Q: What does ωB97M-V/SMD//B3LYP-D4 give for the TS for cleavage of the Nb-O bond of the Nb2O5 cluster model NbO(OH)2-ONbO(OH)2 by acid hydrolysis with aqueous H3O⁺ (3 further explicit waters, etchant at 1 mol/L, hydrolysis; at this point: Nb-O breaks)?
A: The leaving O atom charge (IAO) is -0.64 e.